{"formula": "the aqueous oxidation of the Si-Si bond of Si(SiH3)(PH2)(OH)-SiH3 (a cluster model of silicon with phosphorus) by peracetic acid", "case": "3 further explicit waters, etchant at 1 mol/L, multistep oxidation", "xc": "r2SCAN-D4/SMD//B3LYP-D4", "remark": "this method missed its lab check", "Gibbs energy of the reactant complex relative to the separated reactants (25 °C) [kJ/mol]": 18.3, "Gibbs energy of the first transition state relative to the separated reactants (Si-O forms and H transfer, 25 °C) [kJ/mol]": 67.2, "Gibbs energy of the intermediate relative to the separated reactants (adduct, 25 °C) [kJ/mol]": 55.2, "Gibbs energy of the second transition state relative to the separated reactants (Si-O forms, Si-Si breaks and O-O breaks, 25 °C) [kJ/mol]": 46.5, "Gibbs energy of the product complex relative to the separated reactants (25 °C) [kJ/mol]": -492.3}
{"formula": "HF2⁻-mediated Si–O bond scission in the SiO2 model cluster Si(OH)F2-OSiH3 in water", "case": "1 further explicit water, etchant at 1 mol/L, associative path", "xc": "r2SCAN-D4/SMD//B3LYP-D4", "remark": "this method missed its lab check; with so few waters the separated reactants lie too high, so the etchant seems too reactive", "Gibbs energy of the reactant complex relative to the separated reactants (25 °C) [kJ/mol]": 4.8, "Gibbs energy of the first transition state relative to the separated reactants (Si-F forms and H transfer, 25 °C) [kJ/mol]": 12.0, "Gibbs energy of the intermediate relative to the separated reactants (adduct, 25 °C) [kJ/mol]": -11.7, "Gibbs energy of the second transition state relative to the separated reactants (Si-O breaks and H transfer, 25 °C) [kJ/mol]": 23.1, "Gibbs energy of the product complex relative to the separated reactants (25 °C) [kJ/mol]": -27.1}
{"formula": "Ge–Ge bond scission by aqueous HF2⁻ in Ge(GeH3)(SiH3)(OH)-GeH3 (SiGe cluster model)", "case": "3 additional explicit water molecules, 1 M etchant, direct pathway without adduct formation", "xc": "LC-ωPBE-D3(BJ)/SMD//B3LYP-D4", "remark": "this method missed its lab check", "Gibbs energy of the reactant complex relative to the separated reactants (25 °C) [kJ/mol]": 25.7, "Gibbs energy of the first intermediate relative to the separated reactants (with the bond broken and a new group on the center, 25 °C) [kJ/mol]": 135.2, "Gibbs energy of the second transition state relative to the separated reactants (Ge-F forms and 3 H transfers, 25 °C) [kJ/mol]": 163.0, "Gibbs energy of the second intermediate relative to the separated reactants (with the bond broken and a new group on the center, 25 °C) [kJ/mol]": 148.8, "Gibbs energy of the third transition state relative to the separated reactants (2 H transfers, 25 °C) [kJ/mol]": 155.7, "Gibbs energy of the product complex relative to the separated reactants (25 °C) [kJ/mol]": 23.4}
{"formula": "the aqueous cleavage of the Sn-O bond of Sn(OH)3-OIn(OH)2(H2O) (a cluster model of an oxide of In, Ga, Zn or Sn, such as IGZO or ITO) by HCl", "case": "3 further explicit waters, etchant at 1 mol/L, its parts already together, a path on which the metal first binds the new group", "xc": "ωB97M-V/SMD//B3LYP-D4", "remark": "this method missed its lab check; includes the metal's uptake of water; the metal may hold too few waters; forms with a further bridge, which can be much lower, were left out", "Gibbs energy of the reactant complex relative to the separated reactants (25 °C) [kJ/mol]": -127.0, "Gibbs energy of the first transition state relative to the separated reactants (Sn-Cl forms, 25 °C) [kJ/mol]": -110.3, "Gibbs energy of the intermediate relative to the separated reactants (with the bond whole and a new group other than water on the metal, 25 °C) [kJ/mol]": -142.8, "Gibbs energy of the second transition state relative to the separated reactants (Sn-O breaks, 25 °C) [kJ/mol]": -79.3, "Gibbs energy of the product complex relative to the separated reactants (25 °C) [kJ/mol]": -95.3}
{"formula": "ethylenediamine-assisted hydrolysis of the Si–N bond in the silicon nitride cluster model SiF3-NHSiH3 in aqueous solution", "case": "with 3 extra explicit water molecules and 1 M etchant, via an associative route", "xc": "ωB97M-V/SMD//B3LYP-D4", "remark": "this method missed its lab check", "Gibbs energy of the reactant complex relative to the separated reactants (25 °C) [kJ/mol]": 22.8, "Gibbs energy of the first intermediate relative to the separated reactants (adduct, 25 °C) [kJ/mol]": -1.2, "Gibbs energy of the second transition state relative to the separated reactants (2 H transfers, 25 °C) [kJ/mol]": -0.7, "Gibbs energy of the second intermediate relative to the separated reactants (adduct, 25 °C) [kJ/mol]": -56.5, "Gibbs energy of the third transition state relative to the separated reactants (H transfer, 25 °C) [kJ/mol]": -7.4, "Gibbs energy of the third intermediate relative to the separated reactants (adduct, 25 °C) [kJ/mol]": -21.7}
{"formula": "neutral aqueous hydrolysis of Al(OH)2(H2O)–SbH2 (a cluster mimicking AlSb) at the Al–Sb bond", "case": "+3 explicit H2O, pure H2O, hydrolysis", "xc": "ωB97M-V/SMD//B3LYP-D4", "remark": "this method missed its lab check; includes the metal's uptake of water; the metal may hold too few waters", "Gibbs energy of the reactant complex relative to the separated reactants (25 °C) [kJ/mol]": -10.2, "Gibbs energy of the first transition state relative to the separated reactants (Al-Sb breaks, 25 °C) [kJ/mol]": 9.3, "Gibbs energy of the intermediate relative to the separated reactants (with the bond broken and no new group other than water on the metal, 25 °C) [kJ/mol]": 1.4, "Gibbs energy of the second transition state relative to the separated reactants (H transfer, 25 °C) [kJ/mol]": 7.1, "Gibbs energy of the product complex relative to the separated reactants (25 °C) [kJ/mol]": -76.3}
{"formula": "rupture of the Si–N linkage of the Si(NH2)2-NH moiety in a ring-shaped silicon nitride model cluster, Si(NH2)2NH(SiH2NH)2, by the OH⁻ ion in water", "case": "with 3 extra explicit water molecules and 1 M etchant, via an associative route", "xc": "ωB97M-V/SMD//B3LYP-D4", "remark": "this method missed its lab check", "Gibbs energy of the reactant complex relative to the separated reactants (25 °C) [kJ/mol]": 31.4, "Gibbs energy of the first transition state relative to the separated reactants (Si-O forms, 25 °C) [kJ/mol]": 60.5, "Gibbs energy of the first intermediate relative to the separated reactants (adduct, 25 °C) [kJ/mol]": 35.3, "Gibbs energy of the second transition state relative to the separated reactants (H transfer, 25 °C) [kJ/mol]": 52.2, "Gibbs energy of the second intermediate relative to the separated reactants (adduct, 25 °C) [kJ/mol]": 17.4, "Gibbs energy of the third intermediate relative to the separated reactants (adduct, 25 °C) [kJ/mol]": 66.4}
{"formula": "the aqueous cleavage of the Si-O bond of SiF3-OSi(OH)3 (a cluster model of SiO2) by HF with H3PO4", "case": "3 further explicit waters, etchant at 1 mol/L, its parts already together, associative path", "xc": "PBE0-D3(BJ)/SMD//B3LYP-D4", "remark": "this method missed its lab check", "Gibbs energy of the reactant complex relative to the separated reactants (25 °C) [kJ/mol]": 19.3, "Gibbs energy of the first transition state relative to the separated reactants (Si-F forms and H transfer, 25 °C) [kJ/mol]": 28.0, "Gibbs energy of the first intermediate relative to the separated reactants (adduct, 25 °C) [kJ/mol]": 2.1, "Gibbs energy of the second transition state relative to the separated reactants (Si-O forms, 25 °C) [kJ/mol]": 32.9, "Gibbs energy of the second intermediate relative to the separated reactants (adduct, 25 °C) [kJ/mol]": 20.0, "Gibbs energy of the third intermediate relative to the separated reactants (adduct, 25 °C) [kJ/mol]": 19.9}
{"formula": "reaction of NH2O⁻ with GeH(GeH3)2-H (a germanium cluster model) in water that breaks the Ge–H bond", "case": "3 additional explicit water molecules, 1 M etchant, direct pathway without adduct formation", "xc": "ωB97M-V/C-PCM//B3LYP-D4", "remark": "this method missed its lab check", "Gibbs energy of the reactant complex relative to the separated reactants (25 °C) [kJ/mol]": 38.6, "Gibbs energy of the transition state relative to the separated reactants (Ge-O forms, Ge-H breaks and 2 H transfers, 25 °C) [kJ/mol]": 119.1, "Gibbs energy of the product complex relative to the separated reactants (25 °C) [kJ/mol]": 22.4}
{"formula": "the aqueous oxidation of the Si-H bond of SiH(SiH3)2-H (a cluster model of silicon) by Cl2", "case": "3 further explicit waters, etchant at 1 mol/L, one-step oxidation", "xc": "PBE0-D3(BJ)/SMD//B3LYP-D4", "remark": "this method missed its lab check", "Gibbs energy of the reactant complex relative to the separated reactants (25 °C) [kJ/mol]": 27.3, "Gibbs energy of the transition state relative to the separated reactants (Si-O forms, H-Cl forms, Si-H breaks, Cl-Cl breaks and 2 H transfers, 25 °C) [kJ/mol]": 44.3, "Gibbs energy of the product complex relative to the separated reactants (25 °C) [kJ/mol]": -291.1}
{"formula": "aqueous-phase scission of the indium–arsenic bond in In(OH)2(H2O)-AsH2 (a molecular model for InAs) by HCl", "case": "explicit solvation by 3 extra waters, 1 molar etchant in preassociated form, bond from metal to entering group formed first", "xc": "ωB97M-V/SMD//B3LYP-D4", "remark": "this method missed its lab check; includes the metal's uptake of water; the metal may hold too few waters", "Gibbs energy of the reactant complex relative to the separated reactants (25 °C) [kJ/mol]": -55.3, "Gibbs energy of the first transition state relative to the separated reactants (In-Cl forms, 25 °C) [kJ/mol]": -39.1, "Gibbs energy of the first intermediate relative to the separated reactants (with the bond whole and a new group other than water on the metal, 25 °C) [kJ/mol]": -75.8, "Gibbs energy of the second transition state relative to the separated reactants (H transfer, 25 °C) [kJ/mol]": 26.5, "Gibbs energy of the second intermediate relative to the separated reactants (with the bond whole and a new group other than water on the metal, 25 °C) [kJ/mol]": -25.0, "Gibbs energy of the third transition state relative to the separated reactants (In-As breaks, 25 °C) [kJ/mol]": -12.4}
{"formula": "aqueous-phase scission of the silicon–oxygen bond in Si(OSiH3)(OH)2-OSiH3 (a molecular model for SiO2) by H3PO4", "case": "with 3 extra explicit water molecules and 1 M etchant, via an associative route", "xc": "PBE0-D3(BJ)/SMD//B3LYP-D4", "remark": "this method missed its lab check", "Gibbs energy of the reactant complex relative to the separated reactants (25 °C) [kJ/mol]": 15.2, "Gibbs energy of the first intermediate relative to the separated reactants (adduct, 25 °C) [kJ/mol]": 48.7, "Gibbs energy of the second transition state relative to the separated reactants (H transfer, 25 °C) [kJ/mol]": 62.7, "Gibbs energy of the second intermediate relative to the separated reactants (adduct, 25 °C) [kJ/mol]": 63.9, "Gibbs energy of the product complex relative to the separated reactants (25 °C) [kJ/mol]": 18.1}
{"formula": "aqueous-phase scission of the scandium–oxygen bond in Sc(OH)2(H2O)-OSc(OH)2(H2O) (a molecular model for Sc2O3) by HCl", "case": "explicit solvation by 3 extra waters, 1 molar etchant in preassociated form, bond from metal to entering group formed first", "xc": "PBE0-D3(BJ)/SMD//B3LYP-D4", "remark": "this method missed its lab check; includes the metal's uptake of water; the metal may hold too few waters; forms with a further bridge, which can be much lower, were left out", "Gibbs energy of the reactant complex relative to the separated reactants (25 °C) [kJ/mol]": -90.9, "Gibbs energy of the first transition state relative to the separated reactants (Sc-Cl forms, 25 °C) [kJ/mol]": -76.9, "Gibbs energy of the intermediate relative to the separated reactants (with the bond whole and a new group other than water on the metal, 25 °C) [kJ/mol]": -100.6, "Gibbs energy of the second transition state relative to the separated reactants (Sc-O breaks, 25 °C) [kJ/mol]": -49.5, "Gibbs energy of the product complex relative to the separated reactants (25 °C) [kJ/mol]": -75.0}
{"formula": "aqueous oxidation of the Si-Si bond of SiH2(OH)-Si(SiH3)2GeH3 (a cluster model of SiGe) by HO2⁻", "case": "with 3 extra water molecules treated explicitly, 1 mol L⁻¹ etchant, oxidation via a multistep mechanism", "xc": "LC-ωPBE-D3(BJ)/SMD//B3LYP-D4", "remark": "this method missed its lab check", "Gibbs energy of the reactant complex relative to the separated reactants (25 °C) [kJ/mol]": -4.6, "Gibbs energy of the first transition state relative to the separated reactants (Si-O forms, 25 °C) [kJ/mol]": 24.8, "Gibbs energy of the intermediate relative to the separated reactants (adduct, 25 °C) [kJ/mol]": 7.1, "Gibbs energy of the second transition state relative to the separated reactants (Si-O forms, Si-Si breaks, O-O breaks and H transfer, 25 °C) [kJ/mol]": 33.6, "Gibbs energy of the product complex relative to the separated reactants (25 °C) [kJ/mol]": -501.0}
{"formula": "aqueous cleavage of the Si-O bond of Si(CH3)3-OSiH3 (a cluster model of a low-k organosilicate) by water (helped by NH4⁺)", "case": "3 additional explicit water molecules, 1 M etchant, direct pathway without adduct formation", "xc": "PBE0-D3(BJ)/SMD//B3LYP-D4", "remark": "this method missed its lab check", "Gibbs energy of the reactant complex relative to the separated reactants (25 °C) [kJ/mol]": 25.3, "Gibbs energy of the transition state relative to the separated reactants (Si-O forms, Si-O breaks and H transfer, 25 °C) [kJ/mol]": 120.1, "Gibbs energy of the product complex relative to the separated reactants (25 °C) [kJ/mol]": 33.2}
{"formula": "aqueous-phase Si–O bond scission by H3PO4 + H3O⁺ in the SiO2 model cluster Si(OH)3-OSiH3", "case": "reactants plus 3 explicit H2O, preformed etchant complex conc. 1 M, associative mechanism", "xc": "r2SCAN-D4/SMD//B3LYP-D4", "remark": "this method missed its lab check", "Gibbs energy of the reactant complex relative to the separated reactants (25 °C) [kJ/mol]": 6.2, "Gibbs energy of the first transition state relative to the separated reactants (Si-O forms and 2 H transfers, 25 °C) [kJ/mol]": 56.0, "Gibbs energy of the first intermediate relative to the separated reactants (adduct, 25 °C) [kJ/mol]": 44.8, "Gibbs energy of the second transition state relative to the separated reactants (H transfer, 25 °C) [kJ/mol]": 62.8, "Gibbs energy of the second intermediate relative to the separated reactants (adduct, 25 °C) [kJ/mol]": 57.5, "Gibbs energy of the third transition state relative to the separated reactants (Si-O breaks and H transfer, 25 °C) [kJ/mol]": 60.5}